trigonal intermetallic Hf2Ni3CuAl2 in P3m1; optB88-vdW; electronic DOS in a window of about ±0.4 eV centered on the Fermi energy: 0.538 states/eV per atom
(100) tetragonal intermetallic MnAu3 surface in I4/mmm, 4.0 Å film; LDA; magnetization M: 1.10 Bohr magnetons per atom
tetragonal intermetallic Zr5Co2Ga in I4/mcm, Pb_Ga defect, 1 in 4; HSE (remark: doubtful: it includes the strain energy of another functional's geometry); substitution energy E_sub: 0.57 eV
hexagonal intermetallic Ti5In3 in P6_3/mcm, Cd_In defect, 1 in 12; HSE; electronic DOS in a window of about ±0.4 eV centered on the Fermi energy: 0.807 states/eV per atom
monoclinic Br4Cl2KMgSb in C2; GGA-PBEsol (remark: doubtful); electron band mass: 1.02 m_e
Ir2Co2NiAl5, (110) film, about 8 Å thick ({101} on the underlying tetragonal axes); GGA-PBEsol; a-axis length: 6.596 Å; lattice constant b: 7.050 Å; average nearest-neighbor distance ⟨dNN⟩: 2.422 Å; thickness d from the bottommost to the topmost atom: 7.126 Å
AlB2-type B2V, Te_B defect, 3.12% Te; r²SCAN; a-axis length: 3.040 Å; lattice parameter c: 3.081 Å; ⟨dNN⟩ (dopant site, 3-fold coordination): 2.096 Å; relative change in volume per atom: 5.994 %
tetragonal intermetallic PtPd9Bi2 in P4/mmm, Zn_Pd defect (site 2 of 4), 1 in 18; BEEF-vdW (remark: doubtful: it includes the strain energy of another functional's geometry); substitution energy E_sub: -0.26 eV